First-principles data

| Compound | Symmetry | Case | Functional | Remark | Surface energy [J/m2] | measured |
|---|---|---|---|---|---|---|
| Zr6Hg2O | Fm-3m | (331) surface | r2SCAN | - | 1.67 | - |
| Zr$_{2}$Te | P6$_{3}$/mmc | (10-10)-oriented surface | r2SCAN | - | 1.22 | - |
| ZnCr3O4 | Cm | (20-1) surface | r2SCAN | perhaps lowered by a distortion | 0.41 | - |
| LaYScAlO6 | P21 | (112) surface | r2SCAN | - | 1.40 | - |
| Ti$_{3}$WO | Pm-3m | (210)-oriented surface | r2SCAN | - | 2.16 | - |
| PbGe$_{15}$O$_{32}$ | Cmmm | (310)-oriented surface | r2SCAN | may be polar | 1.29 | - |
| ZrNi2RuBe2 | Cmmm | (110) surface, no spin | r2SCAN | - | 2.54 | - |
| ScRh$_{4}$Si$_{2}$ | Pnma | (101)-oriented surface | r2SCAN | - | 2.20 | - |
| ErOsIr | Imma | (101)-oriented surface | r2SCAN | - | 2.20 | - |
| ZrTaB$_{4}$ | P6/mmm | (10-13)-oriented surface | r2SCAN | - | 2.66 | - |
| Ti$_{3}$P | I-4 | (110)-oriented surface | r2SCAN | - | 2.07 | - |
| Zr3ReOsSi2 | I41md | (110) surface | r2SCAN | - | 1.56 | - |
| CuBeAlSi$_{2}$S$_{7}$ | P6$_{1}$ | (0001)-oriented surface | r2SCAN | may be polar | 0.56 | - |
| Mg$_{2}$Zn$_{2}$InNS$_{4}$ | Pca2$_{1}$ | (010)-oriented surface | r2SCAN | - | 0.50 | - |
| Zr$_{3}$P | Pnma | (010)-oriented surface | PBEsol | - | 2.00 | - |
| Mg$_{3}$PN | Pm-3m | (110)-oriented surface | r2SCAN | - | 1.19 | - |
| Ti$_{2}$Ir$_{5}$Ga | P4/mmm | (101)-oriented surface | r2SCAN | - | 2.67 | - |
| Hf3P | I-4 | (110) surface | r2SCAN | - | 2.02 | - |
| Hf$_{6}$NiGaSb | P-6 | (11-20)-oriented surface, no spin | r2SCAN | - | 1.89 | - |
| SiO$_{2}$ | P6$_{1}$ | (21-31)-oriented surface | r2SCAN | may be polar | 1.79 | SiO2 (phase not stated): mean surface energy 0.287 J/m² |
| Na3CuTa4O12 | R3 | (10-17) surface | r2SCAN | - | 1.02 | - |
| Ta$_{2}$N$_{3}$F | P-1 | (1-11)-oriented surface | r2SCAN | - | 1.16 | - |
| ThHf6ZrO16 | P-42m | (111) surface | r2SCAN | - | 1.01 | - |
| InAlN$_{2}$ | Pna2$_{1}$ | (320)-oriented surface | r2SCAN | - | 1.93 | - |
| Mo5B6 | Cmmm | (170) surface | r2SCAN | - | 2.49 | - |
| SrBeSiO4 | P4122 | (110) surface | r2SCAN | perhaps lowered by a distortion | 1.07 | - |
| Hf7ZrO16 | I-4m2 | (100) surface | r2SCAN | - | 1.55 | - |
| ErIr3B2(10-11) slab | P6/mmm | - | r2SCAN | - | 2.02 | - |
| MgIn$_{2}$SnN$_{4}$ | Pmn2$_{1}$ | (100)-oriented surface | r2SCAN | - | 1.65 | - |
| Li$_{2}$ZnBe$_{3}$B$_{2}$O$_{8}$ | P-4 | (112)-oriented surface | r2SCAN | - | 1.28 | - |
| Hf$_{4}$Ga$_{2}$N | P4/mmm | (112)-oriented surface | r2SCAN | - | 1.75 | - |
| Pt4InSn | Pmc21 | (102) surface | r2SCAN | - | 1.16 | - |